crystal	space group	case	theory	remark	result
gaseous Ir(CO)(NH3)	-	name: ammine(carbonyl)iridium	ωB97M-V//ωB97X-D3(BJ)	not checked against measurements; unsure, as CCSD(T) disagrees; includes a large, rough spin-orbit shift	vertical electron affinity (VEA) 0.11 eV; adiabatic electron affinity (AEA) 0.24 eV; vertical detachment energy of the anion 0.31 eV
ZrO2 in the tetragonal P42/nmc phase with 6.25% barium and 6.25% tungsten substitution on the cation sublattice	-	cell and ions relaxed to zero stress, single Zr28Ba2W2O64 SQS cell	r²SCAN+rVV10	the tetragonal cell is distorted, and is tetragonal only on average	effective CN of O 3.0; mean bond length at O sites 2.120 Å
zinc-blende GeSi	#216	S_Ge	r²SCAN with HSE06 band edges	-	zero-phonon line for hole capture in charge state 0 0.74 eV; lattice relaxation energy for hole capture by the 0 charge state 0.08 eV; 300 K emission peak width (FWHM) for capture of a VBM hole by the 0 charge state 0.15 eV
wurtzite Al0.67Sc0.33N with Mg on 8.33% of the cation sites and O on 8.33% of the anion sites	-	zero stress, single Al28Sc16Mg4N44O4 SQS, homogeneous polarization switching via the nonpolar h-BN-like phase	r²SCAN+rVV10	-	½ΔP on switching, c-axis component 100.0 μC cm⁻²; mean anion displacement relative to the cations 0.986 Å; anion effective charge Z_eff averaged over its displacement -2.94 e